First-principles data

K3Au2I (space group P4/mmm); vdW-DF3-opt1; formation energy: -0.74 eV per atom
RuCuSrGe₂ (space group #119); r²SCAN+rVV10; formation energy: -0.40 eV per atom